Q: What does MACE-MPA-0 (machine-learned potential) give for tetragonal strontium scandium niobium oxide Sr₂ScNbO₆ (P4/mmm, tetragonal)?
A: The G_VRH is 84.19 GPa, the VRH Young's modulus is 212.1 GPa, the c11 is 305.9 GPa, the c12 is 74.44 GPa, the c13 is 74.51 GPa and the c33 is 268.0 GPa.

Q: What does PET-OMat-S (machine-learned potential) give for orthorhombic GeMoCSn (Pmm2, orthorhombic)?
A: The G_VRH is 23.73 GPa, the VRH Young's modulus is 65.42 GPa, the ν (Hill average) is 0.378, the longitudinal acoustic velocity (polycrystalline average) is 4.348 km s⁻¹, the speed of sound (shear waves, polycrystal) is 1.923 km s⁻¹ and the Θ_D (elastic) is 240.7 K.